formula & symmetry & functional & crystal density [g/cm3] & energy relative to the most stable decomposition products [meV/atom] & atomisation energy per atom [eV per atom] & expt. \\
\hline
orthorhombic BaCO$_3$ & Pnma & r2SCAN & 4.30 & -391 & 6.09 & density = 4.3 g/cm³ (synthetic) \\